Simulation summary

r2SCAN meta-GGA gives Mn<sub>2</sub>HF<sub>3</sub> [P4<sub>2</sub>/m] a compression modulus of 78 GPa.